1. Mg3Pd4Ga7 (C2/m): r²SCAN Fermi-level DOS projected onto Pd 4d orbitals (per eV per Pd atom) 0.17, Fermi-level DOS projected onto Ga 4s orbitals (per eV per Ga atom) 0.074, Fermi-level DOS projected onto Ga 4p orbitals (per eV per Ga atom) 0.35
2. MnNi2Pd9 (P4/mmm): r²SCAN Fermi-level DOS projected onto Mn 3d orbitals (per eV per Mn atom) 0.15, Fermi-level DOS projected onto Ni 3d orbitals (per eV per Ni atom) 1.92, Fermi-level DOS projected onto Pd 4d orbitals (per eV per Pd atom) 0.85
3. Pt6Cu5Sn (Cmmm): r²SCAN Fermi-level DOS projected onto Pt 5d orbitals (per eV per Pt atom) 0.40, Fermi-level DOS projected onto Cu 3d orbitals (per eV per Cu atom) 0.23, Fermi-level DOS projected onto Sn 5s orbitals (per eV per Sn atom) 0.094, Fermi-level DOS projected onto Sn 5p orbitals (per eV per Sn atom) 0.26
4. Mg3Ni4In2 (P-3m1): r²SCAN Fermi-level DOS projected onto Ni 3d orbitals (per eV per Ni atom) 0.71, Fermi-level DOS projected onto In 5s orbitals (per eV per In atom) 0.075, Fermi-level DOS projected onto In 5p orbitals (per eV per In atom) 0.50
5. TiIrAl3 (Pm-3m): r²SCAN Fermi-level DOS projected onto Ti 3d orbitals (per eV per Ti atom) 1.45, Fermi-level DOS projected onto Ir 5d orbitals (per eV per Ir atom) 0.34, Fermi-level DOS projected onto Al 3p orbitals (per eV per Al atom) 0.18
6. V3Cr13 (Amm2): r²SCAN Fermi-level DOS projected onto V 3d orbitals (per eV per V atom) 1.02, Fermi-level DOS projected onto Cr 3d orbitals (per eV per Cr atom) 0.29
7. TiCo4Ir (F-43m): r²SCAN Fermi-level DOS projected onto Ti 3d orbitals (per eV per Ti atom) 0.95, Fermi-level DOS projected onto Co 3d orbitals (per eV per Co atom) 0.58, Fermi-level DOS projected onto Ir 5d orbitals (per eV per Ir atom) 0.34
8. LuPdGa2 (Cmcm): r²SCAN Fermi-level DOS projected onto Lu 5d orbitals (per eV per Lu atom) 0.58, Fermi-level DOS projected onto Lu 4f orbitals (per eV per Lu atom) 0.002, Fermi-level DOS projected onto Pd 4d orbitals (per eV per Pd atom) 0.16, Fermi-level DOS projected onto Ga 4s orbitals (per eV per Ga atom) 0.026, Fermi-level DOS projected onto Ga 4p orbitals (per eV per Ga atom) 0.24
9. Pd5Ga3 (Cmmm): r²SCAN Fermi-level DOS projected onto Pd 4d orbitals (per eV per Pd atom) 0.26, Fermi-level DOS projected onto Ga 4s orbitals (per eV per Ga atom) 0.048, Fermi-level DOS projected onto Ga 4p orbitals (per eV per Ga atom) 0.34
10. La4CuIn (C2/c): r²SCAN Fermi-level DOS projected onto La 5d orbitals (per eV per La atom) 1.13, Fermi-level DOS projected onto La 4f orbitals (per eV per La atom) 0.11, Fermi-level DOS projected onto Cu 3d orbitals (per eV per Cu atom) 0.10, Fermi-level DOS projected onto In 5s orbitals (per eV per In atom) 0.032, Fermi-level DOS projected onto In 5p orbitals (per eV per In atom) 0.52
11. Sr2Mg4Sn3Ge (P-4m2): r²SCAN Fermi-level DOS projected onto Sr 4d orbitals (per eV per Sr atom) 0.15, Fermi-level DOS projected onto Sn 5s orbitals (per eV per Sn atom) 0.022, Fermi-level DOS projected onto Sn 5p orbitals (per eV per Sn atom) 0.47, Fermi-level DOS projected onto Ge 4s orbitals (per eV per Ge atom) 0.063, Fermi-level DOS projected onto Ge 4p orbitals (per eV per Ge atom) 0.45
12. HfMnFe (Imma): r²SCAN Fermi-level DOS projected onto Hf 5d orbitals (per eV per Hf atom) 0.28, Fermi-level DOS projected onto Mn 3d orbitals (per eV per Mn atom) 0.66, Fermi-level DOS projected onto Fe 3d orbitals (per eV per Fe atom) 0.51
13. Pd2IrTe4 (C2/m): r²SCAN Fermi-level DOS projected onto Pd 4d orbitals (per eV per Pd atom) 0.40, Fermi-level DOS projected onto Ir 5d orbitals (per eV per Ir atom) 0.40, Fermi-level DOS projected onto Te 5s orbitals (per eV per Te atom) 0.044, Fermi-level DOS projected onto Te 5p orbitals (per eV per Te atom) 0.48
14. KNiAs (C2/m): r2SCAN+rVV10 Fermi-level DOS projected onto Ni 3d orbitals (per eV per Ni atom) 0.75, Fermi-level DOS projected onto As 4s orbitals (per eV per As atom) 0.018, Fermi-level DOS projected onto As 4p orbitals (per eV per As atom) 0.74
15. SrPd7Sn2P2 (C2/m): r²SCAN Fermi-level DOS projected onto Sr 4d orbitals (per eV per Sr atom) 0.32, Fermi-level DOS projected onto Pd 4d orbitals (per eV per Pd atom) 0.26, Fermi-level DOS projected onto Sn 5s orbitals (per eV per Sn atom) 0.11, Fermi-level DOS projected onto Sn 5p orbitals (per eV per Sn atom) 0.36, Fermi-level DOS projected onto P 3p orbitals (per eV per P atom) 0.48
16. Zn2Ga5Al5 (C2/m): r²SCAN Fermi-level DOS projected onto Zn 3d orbitals (per eV per Zn atom) 0.013, Fermi-level DOS projected onto Ga 4s orbitals (per eV per Ga atom) 0.10, Fermi-level DOS projected onto Ga 4p orbitals (per eV per Ga atom) 0.27, Fermi-level DOS projected onto Al 3p orbitals (per eV per Al atom) 0.27
17. Zn5MnO4(BO3)2 (Pmc21): r2SCAN+U Fermi-level DOS projected onto Zn 3d orbitals (per eV per Zn atom) 0.042, Fermi-level DOS projected onto Mn 3d orbitals (per eV per Mn atom) 0.47, Fermi-level DOS projected onto B 2p orbitals (per eV per B atom) 0.007, Fermi-level DOS projected onto O 2p orbitals (per eV per O atom) 0.12
18. La3CoIn3Sn2 (P-62m): r²SCAN Fermi-level DOS projected onto Sn 5p orbitals (per eV per Sn atom) 0.11
19. Rb2Ni3RhF12 (R-3m): r2SCAN+U Fermi-level DOS projected onto Ni 3d orbitals (per eV per Ni atom) 0.24, Fermi-level DOS projected onto Rh 4d orbitals (per eV per Rh atom) 4.54, Fermi-level DOS projected onto F 2p orbitals (per eV per F atom) 0.23
20. CeMgSi2 (I41/amd): r²SCAN Fermi-level DOS projected onto Ce 5d orbitals (per eV per Ce atom) 0.36, Fermi-level DOS projected onto Ce 4f orbitals (per eV per Ce atom) 0.83, Fermi-level DOS projected onto Si 3p orbitals (per eV per Si atom) 0.15
21. Sc2Ag (I4/mmm): r²SCAN Fermi-level DOS projected onto Sc 3d orbitals (per eV per Sc atom) 0.93, Fermi-level DOS projected onto Ag 4d orbitals (per eV per Ag atom) 0.087
22. Cu2Ag7 (I4/mmm): r²SCAN Fermi-level DOS projected onto Cu 3d orbitals (per eV per Cu atom) 0.083, Fermi-level DOS projected onto Ag 4d orbitals (per eV per Ag atom) 0.040
23. PtCd4 (Im-3m): r²SCAN Fermi-level DOS projected onto Pt 5d orbitals (per eV per Pt atom) 0.070, Fermi-level DOS projected onto Cd 4d orbitals (per eV per Cd atom) 0.001
24. La2AsTe (R-3m): r2SCAN+rVV10 Fermi-level DOS projected onto La 5d orbitals (per eV per La atom) 0.67, Fermi-level DOS projected onto La 4f orbitals (per eV per La atom) 0.10, Fermi-level DOS projected onto As 4s orbitals (per eV per As atom) 0.002, Fermi-level DOS projected onto As 4p orbitals (per eV per As atom) 0.062, Fermi-level DOS projected onto Te 5s orbitals (per eV per Te atom) 0.002, Fermi-level DOS projected onto Te 5p orbitals (per eV per Te atom) 0.072